Computed values

calcite-type BO₃Sc, start: r²SCAN by G0W0@r²SCAN -> min. E_g^dir (G0W0, r2SCAN start) 7.60 eV, direct QP gap minus fundamental QP gap (G_0W_0 from r2SCAN) 0.00 eV
O₅SrTi₂ (space group Pnma), start: r²SCAN by G0W0@r²SCAN -> min. E_g^dir (G0W0, r2SCAN start) 5.31 eV, direct QP gap minus fundamental QP gap (G_0W_0 from r2SCAN) 0.02 eV
In₂S₃ (space group R3̄c), start: r²SCAN by G0W0@r²SCAN -> min. E_g^dir (G0W0, r2SCAN start) 1.77 eV, direct QP gap minus fundamental QP gap (G_0W_0 from r2SCAN) 0.23 eV [expt.: In2S3 (β, I41/amd): smallest direct gap = 2.03 eV (300 K, optical)]
As₄Ga₄HgSe (space group R3m), start: r²SCAN by G0W0@r²SCAN -> min. E_g^dir (G0W0, r2SCAN start) 0.99 eV, direct QP gap minus fundamental QP gap (G_0W_0 from r2SCAN) 0.00 eV
BaSb2O6 (space group P-31m), start: r²SCAN by G0W0@r²SCAN -> min. E_g^dir (G0W0, r2SCAN start) 5.88 eV, direct QP gap minus fundamental QP gap (G_0W_0 from r2SCAN) 0.12 eV
tetragonal zircon BiO₄V, start: r²SCAN by G0W0@r²SCAN -> min. E_g^dir (G0W0, r2SCAN start) 4.07 eV, direct QP gap minus fundamental QP gap (G_0W_0 from r2SCAN) 0.00 eV
CdP₂Sn chalcopyrite, start: r²SCAN by G0W0@r²SCAN -> min. E_g^dir (G0W0, r2SCAN start) 1.35 eV, direct QP gap minus fundamental QP gap (G_0W_0 from r2SCAN) 0.00 eV [expt.: band gap = 1.14 eV]
AlAsSZn (space group Pca2₁), start: r²SCAN by G0W0@r²SCAN -> min. E_g^dir (G0W0, r2SCAN start) 3.34 eV, direct QP gap minus fundamental QP gap (G_0W_0 from r2SCAN) 0.00 eV